{"compound": "bare Mo(110) versus hydroxylated monoclinic ZrO₂(1̄11), with 4.5 bridging OH per nm²", "system": "initial uptake of tricarbonyl(cycloheptatriene)molybdenum with no inhibitor, precursor pressure of 10 Pa", "method": "transition-state theory on r2SCAN+rVV10 (no better than guessing on published processes)", "remark": "this method missed its lab check on sticking probabilities; first steps on ideal surfaces, not a film's selectivity; the limits are for a further step that takes 1 s or no time; this approach missed its lab check on selectivity; uptake on Mo(110) may be too high", "lower limit of log10 of the uptake rate on Mo(110) over that on ZrO2 (150 °C)": 1.0, "lower limit of log10 of the uptake rate on Mo(110) over that on ZrO2 (250 °C)": 2.0, "lower limit of log10 of the uptake rate on Mo(110) over that on ZrO2 (350 °C)": 2.7, "upper limit of log10 of the uptake rate on Mo(110) over that on ZrO2 (150 °C)": 11.3, "upper limit of log10 of the uptake rate on Mo(110) over that on ZrO2 (250 °C)": 12.7, "upper limit of log10 of the uptake rate on Mo(110) over that on ZrO2 (350 °C)": 13.2}